Computed values

| Crystal | Space group | System | Theory | Strong optical absorption onset E_onset at 10 μm⁻¹ [eV] | Reflectance R at λ = 589 nm [%] | n at 589 nm | Im(ñ) at 589 nm | n at 193 nm | Im(ñ) at 193 nm | experiment |
|---|---|---|---|---|---|---|---|---|---|---|
| Sb₂O₃ | R3̄c | - | DFT-HSE06 | 3.843 | 17.52 | 2.440 | 0.000 | 2.427 | 1.297 | Sb2O3 (phase not stated): refractive index 2.087 (at 589 nm, 3-coordinate polymorph) |
| NiAs-type BaO | - | under biaxial strain of -0.8% in the (112̄0) plane | DFT (LDA) | 3.618 | 16.19 | 2.346 | 0.000 | 2.263 | 1.416 | unstrained BaO (rock-salt, Fm-3m): refractive index 1.98 (at 589 nm) |